Calculated properties

1. glassy InGaZnO4, Ga atom (neighbours O at 1.79, 1.82, 1.94 and 2.06 Å; nearest metal Ga at 2.90 Å; 2.28 Å from the defect) at an O vacancy (charge +2; the missing O was bonded to 2 Ga and 1 Zn; nearest metals Zn at 1.6 Å, Ga at 2.3 Å, Ga at 2.3 Å, Ga at 2.6 Å and Ga at 3.2 Å): r2SCAN meta-GGA (remark: such values missed their lab check; a learned potential made the glass) gallium-71 quadrupolar coupling C_Q 56.1 MHz, asymmetry parameter of the nuclear quadrupole interaction 0.74